Calculated properties

| Formula | Symmetry | Functional | Result |
|---|---|---|---|
| Cl₄NbORb | C2, #5 | r2SCAN+rVV10 | field gradient Vzz (Rb) 1.85 ×10²¹ V/m²; field gradient's asymmetry (Rb) 1; quadrupole coupling size (Rb) 5.97 MHz; highest NQR line (Rb) 3.44 MHz; field gradient Vzz (Nb) -9.88 ×10²¹ V/m²; field gradient's asymmetry (Nb) 0.27 |
| C₁₅H₇F₃N₂OS | P-1, #2 | r2SCAN+rVV10 | field gradient Vzz (O) 17.7 ×10²¹ V/m²; field gradient's asymmetry (O) 0.71; quadrupole coupling size (O) 10.9 MHz; highest NQR line (O) 3.04 MHz; field gradient Vzz (S) -28.5 ×10²¹ V/m²; field gradient's asymmetry (S) 0.62 |
| PaSe2BrCl | P-1 | r2SCAN+rVV10 | field gradient Vzz (Br) -11.3 ×10²¹ V/m²; field gradient's asymmetry (Br) 0.47; quadrupole coupling size (Br) 84.1 MHz; highest NQR line (Br) 43.6 MHz; field gradient Vzz (Cl) -4.43 ×10²¹ V/m²; field gradient's asymmetry (Cl) 0.97 |
| perovskite O₃RbU | - | r2SCAN+U | field gradient Vzz (Rb) 0.00 ×10²¹ V/m²; field gradient Vzz (U) 0.00 ×10²¹ V/m²; field gradient Vzz (O) 1.85 ×10²¹ V/m²; field gradient's asymmetry (O) 0.00; quadrupole coupling size (O) 1.15 MHz; highest NQR line (O) 0.344 MHz |
| Pd3ZnB | Cc | r2SCAN meta-GGA | field gradient Vzz (Zn) -3.89 ×10²¹ V/m²; field gradient's asymmetry (Zn) 0.12; quadrupole coupling size (Zn) 11.5 MHz; highest NQR line (Zn) 3.43 MHz; field gradient Vzz (B) 0.63 ×10²¹ V/m²; field gradient's asymmetry (B) 0.30 |
| Ga₂IrLi₂RhTi₂ | P-4m2, #115 | r2SCAN meta-GGA | field gradient Vzz (Ga) 0.75 ×10²¹ V/m²; field gradient's asymmetry (Ga) 0.92; quadrupole coupling size (Ga) 3.09 MHz; highest NQR line (Ga) 1.74 MHz |
| AlCa₂O₅Ti | Cc, #9 | r2SCAN+U | field gradient Vzz (Al) -2.51 ×10²¹ V/m²; field gradient's asymmetry (Al) 0.33; quadrupole coupling size (Al) 8.89 MHz; highest NQR line (Al) 2.61 MHz; field gradient Vzz (Ti) 3.88 ×10²¹ V/m²; field gradient's asymmetry (Ti) 0.56 |
| BaGa₂Sr₂ | P4/mbm, #127 | r2SCAN meta-GGA | field gradient Vzz (Ba) 8.86 ×10²¹ V/m²; field gradient's asymmetry (Ba) 0.00; quadrupole coupling size (Ba) 50.6 MHz; highest NQR line (Ba) 25.3 MHz; field gradient Vzz (Sr) 5.61 ×10²¹ V/m²; field gradient's asymmetry (Sr) 0.04 |